First-principles data

compound & symmetry & system & functional & result \\
\hline
Ba2SrSeO6 & Fm-3m, No. 225 & free carriers (electrons) & HSE06 with spin–orbit coupling & S (600 K, doping 1e+18 cm⁻³) -499 μV K⁻¹; S (600 K, doping 1e+19 cm⁻³) -305 μV K⁻¹; S (600 K, doping 1e+20 cm⁻³) -142 μV K⁻¹; S (600 K, doping 1e+21 cm⁻³) -82 μV K⁻¹ \\
K2FeF5 & C2/m, No. 12 & - & r2SCAN+U & RMS atomic displacement (F, a axis, 298 K) 0.132 angstrom; rms displacement of F along the b axis at 298 K 0.141 angstrom; rms displacement of F along c at 298 K 0.137 angstrom \\